{"formula": "K2SnGeBr6", "sg": "R3", "case": "same cell size and shape as Ag2SnGeBr6", "xc": "DFT (r2SCAN)", "lowest zone-centre optic mode frequency (negative when imaginary) [1/cm]": 32.93}
{"formula": "Te2Se", "sg": "R3m", "case": "(0001) biaxial strain, ε = -1.2%", "xc": "PET-OMAD-S+D3(BJ) (machine-learned potential)", "lattice thermal conductivity at room temperature, averaged over x, y and z [W/m·K]": 1.986, "in-plane (⊥ c) lattice thermal conductivity at room temperature [W/m·K]": 2.207, "κph ∥ c at room temperature [W/m·K]": 1.542, "κl,avg (300 K, no isotope scattering) [W/m·K]": 2.006}